We ran r2SCAN on an In atom (neighbours O at 2.05, 2.06, 2.19, 2.25 and 2.31 Å; nearest metal In at 3.20 Å; 2.76 Å from the defect) at interstitial H (charge +1; as a hydroxyl; nearest metals In at 2.8 Å, In at 2.8 Å, Ga at 2.8 Å, In at 2.9 Å and Ga at 2.9 Å) in InGaZnO4 (amorphous, low density, 4.75 g/cm³) (remark: such values missed their lab check, which had only other elements; a learned potential made the glass) and found that its quadrupole coupling C_Q of ¹¹⁵In is -327 MHz and its field-gradient asymmetry η is 0.64.